{"formula": "Zn15P2S13", "sg": "P1, no. 1", "case": "distant dopant pair", "xc": "GGA-PBE", "shortest P···P pair distance d_min [Å]": 7.374}